First-principles data

Compound  Functional  Remark  Step-edge (Ehrlich–Schwoebel) barrier for interlayer exchange, descent saddle minus terrace saddle [eV]
Rh/Rh(111), single adatom at an A-type step with alternating Rh and Sn edge atoms  PBEsol  the same calculation in r2SCAN+rVV10 missed its lab check on barriers; the added element's arrangement is assumed  0.024